rVV10 predicts that BaSbS$_2$F (P2$_1$/c) has a hole eff. mass (directional harmonic avg.) of 2.533 mₑ.

r²SCAN predicts that TaWCoAl6 (P2) has a V/N of 14.9 A^3/atom.

LDA gives NiCo$_3$Nb$_2$Si$_4$ (P$\bar{4}$m2) a bulk modulus K of 231 GPa.

PET-OMat-S (machine-learned potential) predicts that PdAuPt$_4$Co$_2$ (P4mm) has a shear modulus (VRH average) of 62.42 GPa, a Hill-averaged Young's modulus of 168.6 GPa, a single-crystal elastic constant C11 of 331.3 GPa, a single-crystal elastic constant C12 of 100.9 GPa, a single-crystal elastic constant C13 of 148.4 GPa and a single-crystal elastic constant C33 of 240.4 GPa.

LDA gives Sn$_2$CdCa$_4$ (R$\bar{3}$m) a theoretical bandgap energy of 0.00 eV.

MACE-MPA-0+D3(BJ) (machine-learned potential) gives Sn$_3$CdO$_4$ (I4mm) (external pressure of 2 GPa) a V/N of 16.6 A^3/atom.

PBEsol predicts that GdZn$_2$ (Fd$\bar{3}$m) (remark: not the ground state) has a V/N of 18.5 A^3/atom.

PBEsol gives Pt$_4$CoMn$_3$ (C2/m) (remark: not the ground state) a theoretical density of 15.15 g/cm^3, a mean nearest-neighbour (NN) spacing of 2.619 Å, a cell parameter a of 8.325 Å, a unit-cell parameter b of 3.860 Å, a lattice constant c of 7.764 Å and a β (conventional cell) of 118.1 deg.

SevenNet-l3i5 (machine-learned potential) gives Ru$_2$LaNaO$_6$ (P4/mmm) a formation energy per atom of -1.65 eV/atom.

HSE06 predicts that CoPdAu2In (P3m1) (-2% uniaxial strain along [0001]) has an average DOS within approximately ±0.4 eV of the Fermi level of 0.356 states/eV per atom, a maximum atom-resolved spin moment of 2.151 Bohr magnetons, a strain-induced change in total energy of 3.913 meV/atom and an applied uniaxial stress (σ > 0 for tension) of -3.500 GPa.

GFN1-xTB (tight binding) predicts that RuCo$_3$Ni$_2$Si$_4$ (Fmm2) has an energy relative to the P2/m ordering of 5.891 meV/atom.

SevenNet-0 (machine-learned potential) predicts that CrAl2S4 (P-1) (remark: doubtful) has a formation energy per atom of -0.85 eV/atom.

LDA gives MoNb (R$\bar{3}$m) a V/N of 16.5 A^3/atom.

PBEsol gives HgAg$_2$SiSeTe$_3$ (P1) a V/N of 28.9 A^3/atom.

r²SCAN gives Cu12Ga3Ge (Fmm2) (+0.5% biaxial strain in the (100) plane) a V/N of 12.3 A^3/atom.

r²SCAN gives Co$_6$FeHf$_2$ (C2/m) (under biaxial strain of +3% in the (010) plane, other dimensions fixed) a net magnetic moment μ of 1.21 Bohr magnetons per atom.